Simulation summary

Compound; Space group; Method; Bulk modulus [GPa]
Sn₄PtS₃Se₇; Cm; rVV10; 37